{"formula": "InAl3P2SbAs", "sg": "Amm2, No. 38", "xc": "r2SCAN", "longest distance from In to its first shell of neighbours [Å]": 2.694}